Calculated properties

compound; space group; case; theory; remark; charge transition level ε(+1/-1) at the dislocation core, relative to the bulk VBM [eV]
gallium(III) arsenide (GaAs); No. 216; Fe substituting for Ga at the Ga core of a 90° Shockley partial, Burgers vector 1/6⟨112⟩, line along ⟨110⟩, glide plane (111), core structure: glide set, with the double-period reconstruction, one defect per 16.0 Å of line; r2SCAN meta-GGA; "not checked against measurements; includes the potential of a charged line, which depends on the cell"; 0.56